Computed values

crystal & space group & method & result \\
\hline
Mg$_2$PtSi$_2$ & C2/m & r2SCAN & root mean square Fermi velocity 7.37 10⁵ m/s; plasma frequency along the a axis 3.60 eV; ħω_p,b 5.65 eV; plasma frequency for light polarized along c 3.52 eV \\
Ni4Zn3Ge & I4/mmm & r2SCAN & root mean square Fermi velocity 5.34 10⁵ m/s; plasma frequency along the a axis 5.30 eV; ħω_p,b 5.30 eV; plasma frequency for light polarized along c 7.46 eV \\
CaPdIn$_4$ & Cmcm & r2SCAN & root mean square Fermi velocity 8.93 10⁵ m/s; plasma frequency along the a axis 6.03 eV; ħω_p,b 4.43 eV; plasma frequency for light polarized along c 5.14 eV \\
Sc2SbTe & P63/mmc & r2SCAN & root mean square Fermi velocity 3.88 10⁵ m/s; plasma frequency along the a axis 3.59 eV; ħω_p,b 3.59 eV; plasma frequency for light polarized along c 2.01 eV \\
Ti$_3$Tl & I4/mmm & r2SCAN & root mean square Fermi velocity 2.60 10⁵ m/s; plasma frequency along the a axis 2.60 eV; ħω_p,b 2.60 eV; plasma frequency for light polarized along c 1.65 eV \\
ordered Zr$_{0.25}$Ti$_{0.75}$Al & P4/mmm & r2SCAN & root mean square Fermi velocity 3.73 10⁵ m/s; plasma frequency along the a axis 4.32 eV; ħω_p,b 4.32 eV; plasma frequency for light polarized along c 3.29 eV \\
tetrapalladium sulfide (Pd$_4$S) & P-42$_1$c & r2SCAN & root mean square Fermi velocity 2.87 10⁵ m/s; plasma frequency along the a axis 2.88 eV; ħω_p,b 2.88 eV; plasma frequency for light polarized along c 2.07 eV \\
Ba2PtZn & Amm2 & r2SCAN & root mean square Fermi velocity 4.24 10⁵ m/s; plasma frequency along the a axis 3.48 eV; ħω_p,b 3.10 eV; plasma frequency for light polarized along c 2.49 eV \\
TiMo$_3$ & Immm & r2SCAN & root mean square Fermi velocity 5.87 10⁵ m/s; plasma frequency along the a axis 6.66 eV; ħω_p,b 6.22 eV; plasma frequency for light polarized along c 5.16 eV \\
ScPdGa & Pnma & r2SCAN & root mean square Fermi velocity 5.51 10⁵ m/s; plasma frequency along the a axis 5.57 eV; ħω_p,b 4.40 eV; plasma frequency for light polarized along c 3.56 eV \\
Y2MgIr2 & Immm & r2SCAN & root mean square Fermi velocity 4.68 10⁵ m/s \\
LiMg$_3$Ga$_3$ & Cmcm & r2SCAN & root mean square Fermi velocity 8.31 10⁵ m/s; plasma frequency along the a axis 4.93 eV; ħω_p,b 4.78 eV; plasma frequency for light polarized along c 6.61 eV \\
MgB & R-3m & r2SCAN & root mean square Fermi velocity 8.29 10⁵ m/s; plasma frequency along the a axis 6.11 eV; ħω_p,b 6.11 eV; plasma frequency for light polarized along c 4.97 eV \\
Zr4RuPd & P4/mcc & r2SCAN & root mean square Fermi velocity 2.29 10⁵ m/s; plasma frequency along the a axis 2.45 eV; ħω_p,b 2.45 eV; plasma frequency for light polarized along c 2.39 eV \\
Y$_3$MgC & Pm-3m & r2SCAN & root mean square Fermi velocity 3.36 10⁵ m/s; plasma frequency along the a axis 2.11 eV; ħω_p,b 2.11 eV; plasma frequency for light polarized along c 2.11 eV \\
Fe2P-type Pd$_2$Ge & - & r2SCAN & root mean square Fermi velocity 7.97 10⁵ m/s \\
Mg$_2$Ir$_2$Ge & C2/c & r2SCAN & root mean square Fermi velocity 3.64 10⁵ m/s; plasma frequency along the a axis 1.50 eV; ħω_p,b 1.47 eV; plasma frequency for light polarized along c 2.06 eV \\
Sc$_2$HfSe$_4$ & Cmmm & r2SCAN & root mean square Fermi velocity 5.21 10⁵ m/s; plasma frequency along the a axis 3.48 eV; ħω_p,b 3.79 eV; plasma frequency for light polarized along c 4.26 eV \\
Zr$_3$InH$_2$ & P4/mmm & r2SCAN & root mean square Fermi velocity 4.29 10⁵ m/s; plasma frequency along the a axis 3.89 eV; ħω_p,b 3.89 eV; plasma frequency for light polarized along c 2.98 eV \\
AuSi & Cmcm & r2SCAN & root mean square Fermi velocity 5.85 10⁵ m/s; plasma frequency along the a axis 0.86 eV; ħω_p,b 1.38 eV; plasma frequency for light polarized along c 1.48 eV \\
Li$_6$TlPb$_3$ & P2$_1$/m & r2SCAN & root mean square Fermi velocity 6.55 10⁵ m/s; plasma frequency along the a axis 3.48 eV; ħω_p,b 3.94 eV; plasma frequency for light polarized along c 3.13 eV \\
alpha-Ta2C & P-3m1 & r2SCAN & root mean square Fermi velocity 6.19 10⁵ m/s; plasma frequency along the a axis 3.74 eV; ħω_p,b 3.74 eV; plasma frequency for light polarized along c 4.13 eV \\
ScPtAl & Pnma & r2SCAN & root mean square Fermi velocity 4.68 10⁵ m/s; plasma frequency along the a axis 4.23 eV; ħω_p,b 4.00 eV; plasma frequency for light polarized along c 2.83 eV \\
SrPdAu$_4$ & P-6m2 & r2SCAN & root mean square Fermi velocity 8.43 10⁵ m/s; plasma frequency along the a axis 4.82 eV; ħω_p,b 4.82 eV; plasma frequency for light polarized along c 5.31 eV \\
Chevrel phase LiMo6Se8 & R-3 & r2SCAN & root mean square Fermi velocity 1.51 10⁵ m/s; plasma frequency along the a axis 1.39 eV; ħω_p,b 1.39 eV; plasma frequency for light polarized along c 1.16 eV \\
Au5ZnGa & Cmcm & r2SCAN & root mean square Fermi velocity 10.19 10⁵ m/s; plasma frequency along the a axis 7.05 eV; ħω_p,b 6.17 eV; plasma frequency for light polarized along c 6.14 eV \\
Sr$_5$Ga$_3$ & I4/mcm & r2SCAN & root mean square Fermi velocity 2.54 10⁵ m/s; plasma frequency along the a axis 1.82 eV; ħω_p,b 1.82 eV; plasma frequency for light polarized along c 1.39 eV \\
Zr$_2$NiGa$_3$ & Cm & r2SCAN & root mean square Fermi velocity 3.90 10⁵ m/s; plasma frequency along the a axis 3.27 eV; ħω_p,b 2.99 eV; plasma frequency for light polarized along c 2.98 eV \\
ScAg2Al & Fm-3m & r2SCAN & root mean square Fermi velocity 6.65 10⁵ m/s; plasma frequency along the a axis 4.90 eV; ħω_p,b 4.90 eV; plasma frequency for light polarized along c 4.90 eV \\
Ba$_4$PbBi$_3$O$_{12}$ & P-1 & r2SCAN & root mean square Fermi velocity 5.47 10⁵ m/s; plasma frequency along the a axis 2.41 eV; ħω_p,b 2.43 eV; plasma frequency for light polarized along c 2.54 eV \\
Ti$_4$Ir$_3$ & I4/mmm & r2SCAN & root mean square Fermi velocity 3.00 10⁵ m/s; plasma frequency along the a axis 3.54 eV; ħω_p,b 3.54 eV; plasma frequency for light polarized along c 2.62 eV \\
Hf$_3$Rh & I-42m & r2SCAN & root mean square Fermi velocity 1.44 10⁵ m/s; plasma frequency along the a axis 1.52 eV; ħω_p,b 1.52 eV; plasma frequency for light polarized along c 2.21 eV \\